Simulation summary

* monoclinic NiPdSi2 (space group P2_1/m, No. 11): r2SCAN meta-GGA energy of formation -0.5 eV/atom
* Pb6SeS5 (space group C2/m), (010) surface, 19.2 Å film: HSE06 hybrid DFT ionization energy 4.7 eV